Calculated properties

[r2SCAN+rVV10] CdCu2Mg2Te4 (No. 164): volume = 23.9 Å³/atom
[r2SCAN meta-GGA] GaO3Si (No. 162): formation energy = -2.46 eV/atom
[phonons alone in PBEsol, with the spins held in order, at 300 K] Co4HfMn2Sc (No. 123): phonon-limited resistivity at 300 K = 12.89 μΩ cm, phonon-limited mean free path of electrons at 300 K = 26.7 nm
[r2SCAN meta-GGA] AlB8LiY2 (No. 38), (100)-oriented surface: surface energy = 2.22 J/m2
[r2SCAN meta-GGA] CrB-type nickel monoboride: bulk modulus = 278 GPa
[AMSET without the carriers' screening of phonons (r2SCAN's bands fitted to HSE06's, with spin-orbit coupling)] AsPSnZn (No. 24): Seebeck coefficient with 10¹⁹ holes per cm³ at 600 K by AMSET = 377 μV/K, rate at which polar phonons scatter holes in the pure crystal at 600 K = 31.3 per ps, share of polar phonons in the pure crystal's scattering of holes at 600 K = 89 %, conductivity with 10¹⁹ holes per cm³ at 600 K by AMSET = 119 S/cm
[HSE06 with spin-orbit coupling] Cu2HgSe4Sn (No. 111): inversion energy by HSE06 (negative if inverted) = 0.12 eV, topological band gap by HSE06 = 0.00 eV
[r2SCAN meta-GGA] BaPd5 (No. 191), (11-20)-oriented surface: work function = 3.81 eV
[r2SCAN+rVV10] Se6Si2SnZr (No. 7): density = 5.01 g/cm³, energy above competing phases = 68 meV/atom, cohesive energy = 4.26 eV/atom
[r2SCAN meta-GGA] K2CN2 (C2/m): volume = 17.9 Å³/atom
[r2SCAN+rVV10] InS3Sb (No. 62): density = 4.67 g/cm³, energy above competing phases = -11 meV/atom, cohesive energy = 3.49 eV/atom
[Boltzmann transport with scattering in proportion to the density of states (r2SCAN's bands fitted to HSE06's, with spin-orbit coupling)] hexagonal GST124, temperature: 600, bands: hse06, doping: 20: Seebeck coefficient with 10²⁰ electrons per cm³ at 600 K, with scattering in proportion to the density of states = -36 μV/K, Seebeck coefficient with 10²⁰ holes per cm³ at 600 K, with scattering in proportion to the density of states = 13 μV/K
[r2SCAN+U] Mg8Ni5O14 (No. 2): bulk modulus = 165 GPa
[r2SCAN+rVV10] chalcopyrite BeGeP2, temperature: 300, grain: 20: lattice thermal conductivity along c at 300 K by the Boltzmann equation in r2SCAN = 69.09 W/(m K)
[DFT (PBEsol)] PbPdTi (No. 62), (001)-oriented surface: surface energy = 1.39 J/m2
[r2SCAN's bands fitted to HSE06's (with spin-orbit coupling)] CaGe3Te4 (No. 160), temperature: 600, bands: hse06, carriers: holes, doping: 19: band gap of the bands used, in HSE06 with spin-orbit coupling = 0.96 eV